Computed values

Calculations on Ir on Ga's site in InGaZnO4 (space group P2/m) (with its cations ordered, net spin 1 μB at charge +3 and 0 μB at charge +2) with DFT (r2SCAN) (remark: one charge would lose its carrier to a band; this method missed its lab check) yield a transition level above valence band (+3/+2) of -0.45 eV and a transition level below conduction band (+3/+2) of 2.25 eV.
With r2SCAN+rVV10, we obtain for substitutional Cl at the Se site in a freestanding 2H-WSe2 monolayer under a tensile biaxial strain of 4% (remark: a shallow level, mostly set by the cell's size; depends on the cell's size; such values missed their lab check) a transition level above valence band (+1/0) of 0.71 eV, a transition level below conduction band (+1/0) of 0.40 eV and a transition level relative to the vacuum level (+1/0) of -4.69 eV.
Calculations on Mn on Ga's site next to a vacancy of Ga in wurtzite GaN (space group P63mc) (net spin 2 μB at charge -1 and 3 μB at charge -2) with HISS (remark: the spin is unsure; may be a broken-symmetry spin state; this method missed its lab check) yield a transition level above valence band (-1/-2) of 2.26 eV and a transition level below conduction band (-1/-2) of 1.80 eV.
Calculations on the oxygen-boron pair (O_{C}–B_{C}) in 4H-SiC (lowest formation energy configuration for each q) with DD-r2SCAN (remark: its two charges lie on unlike sites or axes; not checked against measurements) yield a transition level above valence band (0/-1) of 2.78 eV, a pressure coefficient of the transition level's height above the valence band (0/-1) of 9 meV/GPa and a pressure coefficient of the transition level's depth below the conduction band (0/-1) of -6 meV/GPa.
Calculations on a niobium atom occupying a silicon lattice site in zinc-blende GeSi (space group F-43m, No. 216) with DD-RSH-CAM (remark: less sure for a partly filled d or f shell) yield a transition level above valence band (0/-1) of 0.51 eV and a transition level below conduction band (0/-1) of 0.50 eV.
Calculations on an interstitial molybdenum atom in rhombohedral LiNbO3 (space group R3c, No. 161) with hybrid DFT (HSE06) (remark: a lower state may be missing; less sure for a partly filled d or f shell; an unsure finite-size correction; a charge may not be stable; the host's gap is unsure; the guest may have taken a host atom's site; this method missed its lab check) yield a transition level above valence band (+6/+5) of 2.64 eV and a transition level below conduction band (+6/+5) of 2.59 eV.
Calculations on Mo on Cd's site in wurtzite CdSe (space group P63mc) with hybrid DFT (HSE06) (remark: spin-orbit coupling matters here, and is left out; less sure for a partly filled d or f shell) yield a transition level above valence band (+2/+1) of 0.86 eV, a transition level below conduction band (+2/+1) of 0.72 eV, a transition level above valence band (+1/0) of 1.45 eV and a transition level below conduction band (+1/0) of 0.14 eV.
With DD-r2SCAN, we obtain for Y on Sn's site in rutile SnO2 (space group P42/mnm) (in its lowest form at each charge) (remark: not checked against measurements) a transition level above valence band (0/-1) of 1.16 eV, a pressure coefficient of the transition level's height above the valence band (0/-1) of -3 meV/GPa and a pressure coefficient of the transition level's depth below the conduction band (0/-1) of 57 meV/GPa.
With r2SCAN+rVV10 with HSE06 band edges, we obtain for an aluminum atom occupying a molybdenum lattice site in 2H-MoTe2 (remark: a charge may not be stable; this method missed its lab check) a transition level above valence band (0/-1) of 0.49 eV, a transition level below conduction band (0/-1) of 0.70 eV, a transition level above valence band (-1/-2) of 0.96 eV and a transition level below conduction band (-1/-2) of 0.23 eV.
Calculations on a lead atom occupying a boron lattice site in h-BN (space group P6_3/mmc, No. 194) with hybrid DFT (HSE06) (remark: spin-orbit coupling matters here, and is left out; the host's gap may be too narrow; this method missed its lab check) yield a transition level above valence band (+1/0) of 1.35 eV, a transition level below conduction band (+1/0) of 4.17 eV, a transition level above valence band (0/-1) of 2.13 eV and a transition level below conduction band (0/-1) of 3.38 eV.
Calculations on the copper-zinc pair (Cu_{i}–Zn_{Si}) in Si (lowest formation energy configuration for each q) with DD-r2SCAN (remark: the spin is unsure) yield a transition level above valence band (+1/0) of 0.06 eV, a pressure coefficient of the transition level's height above the valence band (+1/0) of -4 meV/GPa and a pressure coefficient of the transition level's depth below the conduction band (+1/0) of -13 meV/GPa.
Calculations on an adatom of H on free-standing monolayer 1T-SnS2 with r2SCAN+rVV10 with spin–orbit coupling (remark: such values missed their lab check) yield a transition level above valence band (+1/0) of 1.50 eV, a transition level below conduction band (+1/0) of 0.46 eV, a transition level relative to the vacuum level (+1/0) of -5.62 eV, a transition level above valence band (0/-1) of 2.05 eV, a transition level below conduction band (0/-1) of -0.09 eV and a transition level relative to the vacuum level (0/-1) of -5.06 eV.
With HSE06 + a hydrogenic model with r2SCAN's band mass, we obtain for an interstitial sodium atom in 2H-WS2 (remark: a lower state may be missing; this method missed its lab check) a transition level above valence band (+1/0) of 1.51 eV and a transition level below conduction band (+1/0) of 0.08 eV.
With hybrid DFT (HSE06), we obtain for an antimony atom occupying a molybdenum lattice site in 2H-MoS2 (space group P6_3/mmc, No. 194) (remark: this method missed its lab check) a transition level above valence band (0/-1) of 0.22 eV and a transition level below conduction band (0/-1) of 1.23 eV.
Calculations on O on N's site next to a vacancy of Si in Si2N2O (space group Cmc21) (in its lowest form at each charge) with DFT (r2SCAN) (remark: not checked against measurements) yield a transition level above valence band (0/-1) of 1.36 eV, a pressure coefficient of the transition level's height above the valence band (0/-1) of 17 meV/GPa and a pressure coefficient of the transition level's depth below the conduction band (0/-1) of 49 meV/GPa.
With r2SCAN+rVV10, we obtain for Ga-substitutional Bi in freestanding ML GaS (remark: such values missed their lab check) a transition level above valence band (0/-1) of 2.54 eV, a transition level below conduction band (0/-1) of 0.27 eV, a transition level relative to the vacuum level (0/-1) of -3.96 eV, a transition level above valence band (-1/-2) of 3.25 eV, a transition level below conduction band (-1/-2) of -0.44 eV and a transition level relative to the vacuum level (-1/-2) of -3.25 eV.
Calculations on Ta on Al's site in wurtzite AlN (space group P63mc) (in its lowest form at each charge) with hybrid DFT (HSE06) (remark: not checked against measurements) yield a transition level above valence band (+2/+1) of 3.33 eV, a pressure coefficient of the transition level's height above the valence band (+2/+1) of -1 meV/GPa and a pressure coefficient of the transition level's depth below the conduction band (+2/+1) of 45 meV/GPa.
Calculations on Ni on Al's site in YAG (Y3Al5O12) (space group Ia-3d) (on the 16a site with 6 O neighbours at a mean 1.92 Å) with DD-RSH-CAM (remark: less sure for a partly filled d or f shell; the host's gap may be too wide; this method missed its lab check) yield a transition level above valence band (+1/0) of 0.70 eV, a transition level below conduction band (+1/0) of 7.39 eV, a transition level above valence band (0/-1) of 2.94 eV and a transition level below conduction band (0/-1) of 5.15 eV.
With dielectric-dependent range-separated hybrid r2SCAN, we obtain for O2 occupying one Se site in an unsupported 1T-phase SnSe2 monolayer (remark: the same atoms are lower as another defect; one charge is never the lowest in HSE06 (negative U); such values missed their lab check) a transition level above valence band (+2/+1) of 0.70 eV, a transition level below conduction band (+2/+1) of 1.66 eV and a transition level relative to the vacuum level (+2/+1) of -6.34 eV.
With DD-r2SCAN, we obtain for a palladium atom occupying a silicon lattice site in β-Si3N4 (space group P6_3/m, No. 176) (spin-polarized, total moment 1 μB at charge state +1 and 2 μB at charge state 0) (remark: the spin is unsure) a transition level above valence band (+1/0) of 0.73 eV and a transition level below conduction band (+1/0) of 6.22 eV.
Calculations on a lone Ti adatom on free-standing phosphorene-like (puckered) monolayer SnS with r2SCAN+rVV10 (remark: the same atoms are lower as another defect; one charge is never the lowest in HSE06 (negative U); such values missed their lab check) yield a transition level above valence band (+1/0) of 1.16 eV, a transition level below conduction band (+1/0) of 0.71 eV and a transition level relative to the vacuum level (+1/0) of -3.80 eV.
Calculations on the vacancy-fluorine pair (V_{Ge}–F_{O}) in rutile GeO2 (space group P4_2/mnm, No. 136) (lowest formation energy configuration for each q) with DD-r2SCAN (remark: not checked against measurements) yield a transition level above valence band (-2/-3) of 2.52 eV, a pressure coefficient of the transition level's height above the valence band (-2/-3) of 9 meV/GPa and a pressure coefficient of the transition level's depth below the conduction band (-2/-3) of 43 meV/GPa.
Calculations on an iron atom occupying a zinc lattice site in ZnO (lowest formation energy configuration for each q) with DD-r2SCAN (remark: not checked against measurements) yield a transition level above valence band (+1/0) of 3.03 eV, a pressure coefficient of the transition level's height above the valence band (+1/0) of -4 meV/GPa and a pressure coefficient of the transition level's depth below the conduction band (+1/0) of 19 meV/GPa. In the lab, ZnO (P63mc) shows a defect level below the conduction band of 0.2 eV (for Fe, donor, Fe on Zn site, E2 level, apparent energy lowered by electric field, DLTS).
Calculations on an interstitial arsenic atom in hawleyite (CdS) with G₀W₀@r2SCAN + r2SCAN relaxation energies (remark: a lower state may be missing; a charge may not be stable; not converged with the cell's size; not checked against measurements) yield a transition level above valence band (+2/+1) of 0.99 eV.
Calculations on interstitial Cl in zinc-blende InAs (space group F-43m) with DD-RSH-CAM + a hydrogenic model with r2SCAN's band mass (remark: a lower state may be missing; spin-orbit coupling matters here, and is left out; this method missed its lab check) yield a transition level above valence band (+1/0) of 0.53 eV and a transition level below conduction band (+1/0) of 0.00 eV.
Calculations on chromium atom replacing zirconium in a free-standing 1T-ZrS2 monolayer with rev-vdW-DF2 (remark: depends on the cell's size; one charge is never the lowest in HSE06 (negative U); such values missed their lab check) yield a transition level above valence band (+1/0) of -0.28 eV, a transition level below conduction band (+1/0) of 1.42 eV and a transition level relative to the vacuum level (+1/0) of -6.88 eV.
Calculations on a phosphorus atom occupying a hafnium lattice site in HfZrO4 (space group P2_1, No. 4) (chemically ordered alloy) with DD-RSH-CAM (remark: this method missed its lab check) yield a transition level above valence band (+1/-1) of 4.10 eV and a transition level below conduction band (+1/-1) of 2.64 eV.
Calculations on Cd on C's site in C (space group Fd-3m) (in its lowest form at each charge) with DFT (r2SCAN) yield a transition level above valence band (0/-1) of 2.14 eV, a pressure coefficient of the transition level's height above the valence band (0/-1) of 3 meV/GPa and a pressure coefficient of the transition level's depth below the conduction band (0/-1) of 2 meV/GPa.
With r2SCAN with HSE06 band edges, we obtain for an interstitial cobalt atom in alpha-BeO (remark: a lower state may be missing; the guest may have taken a host atom's site; less sure for a partly filled d or f shell; the host's gap may be too narrow) a transition level above valence band (+2/+1) of 3.41 eV and a transition level below conduction band (+2/+1) of 6.15 eV.
With hybrid DFT (HSE06), we obtain for a chlorine atom occupying an oxygen lattice site in tetragonal ZrO2 (remark: the host's gap may be too narrow; this method missed its lab check) a transition level above valence band (+1/-1) of 5.19 eV and a transition level below conduction band (+1/-1) of 0.55 eV.
Calculations on a rhodium atom occupying a gallium lattice site in CuAu-ordered GaAlAs2 (space group P-4m2, No. 115) (chemically ordered alloy) with r2SCAN with HSE06 band edges (remark: less sure for a partly filled d or f shell) yield a transition level above valence band (+1/0) of 0.56 eV, a transition level below conduction band (+1/0) of 1.29 eV, a transition level above valence band (0/-1) of 0.93 eV and a transition level below conduction band (0/-1) of 0.92 eV.
Calculations on Cl-substitutional O in freestanding ML BiOCl with dielectric-dependent range-separated hybrid r2SCAN (remark: the same atoms are lower as another defect; a charge is only barely stable; such values missed their lab check) yield a transition level above valence band (+2/+1) of 1.16 eV, a transition level below conduction band (+2/+1) of 3.77 eV, a transition level relative to the vacuum level (+2/+1) of -7.65 eV, a transition level above valence band (+1/0) of 1.25 eV, a transition level below conduction band (+1/0) of 3.68 eV and a transition level relative to the vacuum level (+1/0) of -7.56 eV.